Calculated properties

Formula; Symmetry; Method; Result
WCo5; P-62m, #189; DFT (r2SCAN); "W-projected spin moment magnitude from a calculation with spin-orbit coupling 0.36 Bohr magnetons; net spin magnetic moment including spin–orbit interaction 6.40 μB per formula unit"
Ta3Cr3N; Fd-3m, #227; DFT (r2SCAN); "Cr-projected spin moment magnitude from a calculation with spin-orbit coupling 0.72 Bohr magnetons; net spin magnetic moment including spin–orbit interaction 0.72 μB per formula unit"
Ba2SrBiO6; R-3, #148; DFT (r2SCAN); "O-projected spin moment magnitude from a calculation with spin-orbit coupling 0.16 Bohr magnetons; net spin magnetic moment including spin–orbit interaction 1.00 μB per formula unit"
RbScPuCl6; P-31c; r2SCAN+U; "Sc-projected spin moment magnitude from a calculation with spin-orbit coupling 0.23 Bohr magnetons; Pu-projected spin moment magnitude from a calculation with spin-orbit coupling 5.09 Bohr magnetons; net spin magnetic moment including spin–orbit interaction 5.86 μB per formula unit"
KBaOsO4; I4mm, #107; DFT (r2SCAN); Os-projected spin moment magnitude from a calculation with spin-orbit coupling 1.05 Bohr magnetons
ordered Hf0.75Ti0.25Zn3; P4/mmm, #123; DFT (r2SCAN); Ti-projected spin moment magnitude from a calculation with spin-orbit coupling 0.73 Bohr magnetons
CaCeI4; P2/m, #10; r2SCAN+rVV10; Ce-projected spin moment magnitude from a calculation with spin-orbit coupling 1.55 Bohr magnetons
CrTiSnO6; P42nm, #102; r2SCAN+U; "Cr-projected spin moment magnitude from a calculation with spin-orbit coupling 1.77 Bohr magnetons; net spin magnetic moment including spin–orbit interaction 2.00 μB per formula unit"
Fe3Pt4Ga; Pmmm; DFT (r2SCAN); "Fe-projected spin moment magnitude from a calculation with spin-orbit coupling 3.28 Bohr magnetons; net spin magnetic moment including spin–orbit interaction 10.76 μB per formula unit"
Rh3IrPt2; P4/mmm; DFT (r2SCAN); Pt-projected spin moment magnitude from a calculation with spin-orbit coupling 0.20 Bohr magnetons
Tl2AmP2S7; C2/m, #12; r2SCAN+rVV10; Am-projected spin moment magnitude from a calculation with spin-orbit coupling 5.71 Bohr magnetons
Ti2TaMn3; P4/mmm, #123; DFT (r2SCAN); "Ti-projected spin moment magnitude from a calculation with spin-orbit coupling 0.54 Bohr magnetons; Ta-projected spin moment magnitude from a calculation with spin-orbit coupling 0.17 Bohr magnetons; net spin magnetic moment including spin–orbit interaction 2.02 μB per formula unit"
Tl3Mn2SnF9; P-3m1; r2SCAN+U; Mn-projected spin moment magnitude from a calculation with spin-orbit coupling 4.22 Bohr magnetons
Rb2MgNpS4; P2/m, #10; r2SCAN+rVV10; Np-projected spin moment magnitude from a calculation with spin-orbit coupling 2.76 Bohr magnetons
SrPtPuO6; P-31c, #163; DFT (r2SCAN); "Pu-projected spin moment magnitude from a calculation with spin-orbit coupling 1.95 Bohr magnetons; net spin magnetic moment including spin–orbit interaction 1.90 μB per formula unit"
WPt12Ga3; P4/mmm; DFT (r2SCAN); "W-projected spin moment magnitude from a calculation with spin-orbit coupling 0.12 Bohr magnetons; net spin magnetic moment including spin–orbit interaction 0.12 μB per formula unit"
LiAc2IrO6; R-3, #148; DFT (r2SCAN); "Ir-projected spin moment magnitude from a calculation with spin-orbit coupling 0.74 Bohr magnetons; net spin magnetic moment including spin–orbit interaction 1.79 μB per formula unit"
InVSbF6; P3, #143; r2SCAN+U+rVV10; "V-projected spin moment magnitude from a calculation with spin-orbit coupling 2.22 Bohr magnetons; net spin magnetic moment including spin–orbit interaction 3.00 μB per formula unit"
AgCmSe2; P-421m, #113; r2SCAN+rVV10; magnitude of the Cm spin magnetic moment with spin-orbit coupling 6.56 Bohr magnetons
KTl2MoCl6; R-3m, #166; r2SCAN+U+rVV10; Mo-projected spin moment magnitude from a calculation with spin-orbit coupling 2.13 Bohr magnetons
Np2AsH2Se; P-3m1, #164; DFT (r2SCAN); "Np-projected spin moment magnitude from a calculation with spin-orbit coupling 2.89 Bohr magnetons; As-projected spin moment magnitude from a calculation with spin-orbit coupling 0.19 Bohr magnetons; net spin magnetic moment including spin–orbit interaction 6.74 μB per formula unit"
TiPdBi; I4/mmm, #139; DFT (r2SCAN); "Ti-projected spin moment magnitude from a calculation with spin-orbit coupling 0.83 Bohr magnetons; net spin magnetic moment including spin–orbit interaction 1.09 μB per formula unit"
Rb2NaHgF6; I4/m, #87; DFT (r2SCAN); "Hg-projected spin moment magnitude from a calculation with spin-orbit coupling 0.35 Bohr magnetons; net spin magnetic moment including spin–orbit interaction 0.99 μB per formula unit"
CrIr; Pmma, #51; DFT (r2SCAN); Cr-projected spin moment magnitude from a calculation with spin-orbit coupling 2.38 Bohr magnetons
FrAmF6; R-3; DFT (r2SCAN); "Am-projected spin moment magnitude from a calculation with spin-orbit coupling 3.61 Bohr magnetons; net spin magnetic moment including spin–orbit interaction 3.86 μB per formula unit"
Na2U2ZrS6; C2/m, #12; DFT (r2SCAN); "U-projected spin moment magnitude from a calculation with spin-orbit coupling 2.25 Bohr magnetons; Zr-projected spin moment magnitude from a calculation with spin-orbit coupling 0.27 Bohr magnetons; net spin magnetic moment including spin–orbit interaction 5.77 μB per formula unit"
V3W2Cr; Cmmm; DFT (r2SCAN); Cr-projected spin moment magnitude from a calculation with spin-orbit coupling 1.77 Bohr magnetons
Ce3NpO8; R-3m, #166; r2SCAN+U; "Np-projected spin moment magnitude from a calculation with spin-orbit coupling 2.51 Bohr magnetons; net spin magnetic moment including spin–orbit interaction 2.86 μB per formula unit"
PdGeTeO6; P-31c, #163; DFT (r2SCAN); Pd-projected spin moment magnitude from a calculation with spin-orbit coupling 1.36 Bohr magnetons
EuIr2Ge2; I4/mmm, #139; DFT (r2SCAN); "Eu-projected spin moment magnitude from a calculation with spin-orbit coupling 6.72 Bohr magnetons; net spin magnetic moment including spin–orbit interaction 6.89 μB per formula unit"
RuRh2Pt3; P21/m, #11; DFT (r2SCAN); Ru-projected spin moment magnitude from a calculation with spin-orbit coupling 0.42 Bohr magnetons
Pb3Gd8O8; C2/m; DFT (r2SCAN); Gd-projected spin moment magnitude from a calculation with spin-orbit coupling 6.81 Bohr magnetons